Calculated properties

formula	symmetry	theory	remark	calculated smallest direct gap [eV]
Cd4Hg2STe5	P3m1	M08-HX	-	2.474
CdPbSeTe	P3m1	vdW-DF3-opt1	doubtful: the gap is so narrow that the bands may be crossed or inverted	0.117